DFT results

Formula  Space group  System  Functional  Result  experiment
(001)-oriented Ac6I10Pt surface  P-1, No. 2  -  r2SCAN  ΔE_ads of undissociated H2 at the r²SCAN level -0.06 eV  -
Al4Mo2O9  P-3c1, No. 165  -  HSE06  volume 9 Å^3/atom  -
AlBaF7Zn  C2/c, No. 15  -  r2SCAN  net magnetization 0.0 μB per atom  -
Ca2O10PbSi2Sn  P2_1, No. 4  -  r2SCAN  enthalpy of formation -2.5 eV atom⁻¹  -
indium monochloride (InCl)  P4/nmm, No. 129  ion: Cl, by: vacancy, directions: 3  r2SCAN+rVV10 (on a learned potential's structures, which DFT didn't relax again where its forces were small, with any size correction from that potential's own relaxations)  3D Cl vacancy migration barrier 0.23 eV  -
Ba7GdKO32Sr7  P1, No. 1  -  r2SCAN  ρ_calc 5.06 g/cm³  -
Ba7BiCu2  Cmc2_1, No. 36  -  r2SCAN+rVV10  incompressibility 16 GPa  -
Cl2F4Sr3  P4/nmm, No. 129  -  r2SCAN+rVV10  volume 18 Å^3/atom  -
(011)-oriented B2LuNi3 surface  Cmmm, No. 65  no spin  r2SCAN  E_surf 2.3 J m-2  -
TlVMoO6  P-1  -  PBEsol  volume 15 Å^3/atom  -
CsP2RbSn2  P3m1, No. 156  -  the study of doping limits (r2SCAN, against HSE06's band edges)  p-type doping limit relative to the valence band maximum -0.85 eV; CBM energy minus n-type Fermi-level pinning energy 0.37 eV  -
O4ScV2  Fd-3m, No. 227  -  r2SCAN  ρ_calc 4.44 g/cm³; energy relative to the most stable decomposition products 34 meV/atom; E_coh per atom 6.48 eV atom⁻¹; density of states at the Fermi level 0.15 per eV per atom  -
Cu5S7Si2  Cc, No. 9  -  r2SCAN  ρ_calc 4.07 g/cm³; energy relative to the most stable decomposition products 8 meV/atom; E_coh per atom 4.08 eV atom⁻¹; density of states at the Fermi level 0.53 per eV per atom  Cu5S7Si2 (monoclinic): density 4.1 g/cm³
CsNbF6  R-3  -  HSE06  theoretical band gap 7.7 eV  -
lithium nitridoferrate(III) (Li3FeN2)  Ibam, No. 72  -  r2SCAN  enthalpy of formation -0.6 eV atom⁻¹  -
As4C6MgNb8  P2/m, No. 10  -  r2SCAN  ρ_calc 6.85 g/cm³; energy relative to the most stable decomposition products 117 meV/atom; E_coh per atom 6.38 eV atom⁻¹; density of states at the Fermi level 0.50 per eV per atom  -